DFT results

Crystal, Space group, Case, Functional, Result, experiment
Al2Si2O7, C2/c, -, r2SCAN+U, magnetic moment per atom 0.00 μB per atom, -
CdAlSbS, #9, -, r2SCAN+rVV10, magnetic moment per atom 0.00 μB per atom, -
RhZn, Pm-3m, (110) surface, r2SCAN meta-GGA, surface formation energy 1.89 J/m^2, -
orthorhombic Sr2Si, Pnma, "temperature: 900, carriers: electrons, doping: 19", "AMSET, without screening, in r2SCAN with spin-orbit coupling", "AMSET electron drift mobility at T = 900 K 25 cm²/Vs; S (AMSET, n_e = 10¹⁹ cm⁻³, T = 900 K) -317 μV/K; n-type PF_max at 900 K calculated with AMSET 7.6 μW/(cm K²)", -
Sc3IrAg2, #65, -, r2SCAN meta-GGA, shear modulus 37 GPa; elastic modulus (E) 99 GPa, -
FeSi, Pm-3m, -, r2SCAN meta-GGA, heat of formation -0.27 eV atom⁻¹, FeSi (P213): formation enthalpy = -0.416 eV/atom (298 K)
Zr4InC2, #63, -, r2SCAN meta-GGA, heat of formation -0.71 eV atom⁻¹, -
RbInTe2, I4/mcm, -, "r2SCAN with independent particles and HSE06's gap, at long wavelengths", static birefringence Δn (IPA) 0.278; zero-frequency IPA refractive index n(0) 2.60, -
Y3SiTe2(105) slab, #71, -, r2SCAN+rVV10, electron work function 3.30 eV, -
Ag2GeTeSe2, #44, -, r2SCAN meta-GGA, heat of formation -0.19 eV atom⁻¹, -
AlV2O6, P21, -, r2SCAN+U, V/N 9.6 A^3/atom, -
Y2OsC2, #62, -, r2SCAN meta-GGA, rms electron velocity at the Fermi level 2.72 10⁵ m/s, -
BaCa2RhO5, #71, -, r2SCAN meta-GGA, bulk modulus 131 GPa, -
ordered InAs0.25P0.75, #38, -, HSE06 hybrid DFT, static relative permittivity 12.6, -
CaPdIn, Pnma, -, r2SCAN meta-GGA, "ρ_ph(300 K) along the best-conducting direction (r2SCAN) 13.03 micro-ohm cm; r2SCAN electrical resistivity anisotropy ratio (max/min) 1.88; electrical resistivity due to phonon scattering at 77 K, calculated with Ziman's formula and the r2SCAN functional 3.69 micro-ohm cm; temperature coefficient of the phonon-limited resistivity at 300 K in r2SCAN 0.347 % per K; r2SCAN Drude scattering time τ at 300 K 13.8 fs; intraband plasma energy at the r2SCAN level 4.37 eV", -
TlIn5S6(101) slab, #11, -, r2SCAN meta-GGA, surface formation energy 0.27 J/m^2, -
Ba3NbO6, P1, -, HSE06 hybrid DFT, calculated band-gap energy 2.40 eV, -
Ba3Nb2O8, #148, -, "r2SCAN with the gap of HSE06, with independent particles", largest principal refractive index in the long-wavelength limit 1.93; WDD single-effective-oscillator energy E_o 9.9 eV, -
SrTeO4, Pbcn, (111) surface, r2SCAN meta-GGA, surface formation energy 0.69 J/m^2, -
ullmannite-type IrSbSe, -, -, r2SCAN+D4, calculated density 10.91 g/cm³; energy relative to competing phases -128 meV atom⁻¹, "density = 11.04 g/cm³ (pyrite type, 298 K, ordered, X-ray density)"
ZnAlON, #26, -, r2SCAN meta-GGA, calculated density 4.61 g/cm³; energy relative to competing phases -10 meV atom⁻¹; atomisation energy per atom 4.86 eV atom⁻¹, -
LuMn2, #63, -, r2SCAN meta-GGA, bulk modulus 59 GPa, -
RbSbBrF3(001) slab, #2, -, r2SCAN+rVV10, surface formation energy 0.26 J/m^2, -
chalcopyrite BeSiAs2, #122, "temperature: 300, mass of: Be, mass: 65.4", "Boltzmann equation in r2SCAN, with Be's mass set to 65.4", "wave-like tunneling fraction of the lattice thermal conductivity at 300 K from the Boltzmann transport equation in r2SCAN with the mass of one element altered 0.49 %; four-phonon contribution to the total scattering rate of heat-carrying phonons at 300 K with one element's mass modified (BTE, r2SCAN) 6.6 %; mean free path above which phonons carry half of the heat at 300 K (Boltzmann transport equation, r²SCAN, altered mass for one element) 224.5 nm; r2SCAN phonon thermal conductivity in the a direction at 300 K from Boltzmann transport theory with one element's mass artificially altered 45.27 W m⁻¹ K⁻¹; phonon thermal conductivity along the b axis at T = 300 K from r²SCAN Boltzmann transport calculations with the mass of one atomic species modified 45.27 W m⁻¹ K⁻¹; r²SCAN Boltzmann transport lattice thermal conductivity κ_lat along c at 300 K with an artificial mass for one element 43.22 W m⁻¹ K⁻¹", -